At the HSE level, SnPdScLi (F-43m, cubic) shows an atomic volume of 17 Å³/atom. According to r²SCAN, ZnRbCsBrCl3 (Pnma, orthorhombic) has an atomic volume of 33 Å³/atom. At the r²SCAN level, CsMnVSe4 (I-4) shows a formation energy from the elements of -1.0 eV/atom. According to GGA-PBE, CrCs2I6 (Fm-3m, cubic) has an atomic volume of 44 Å³/atom. According to r²SCAN+rVV10, AlF3·H2O (Cm, monoclinic) has a computed band gap of 7.3 eV. At the r²SCAN level, ReF4 (Cmce, orthorhombic) shows a formation energy from the elements of -2.2 eV/atom. At the r²SCAN level, Cs2NiC3N3 (I-4, tetragonal) shows a computed band gap of 2.9 eV. At the r²SCAN+U level, Fe2FrF7 (P4/mmm, tetragonal) shows a formation energy from the elements of -2.7 eV/atom.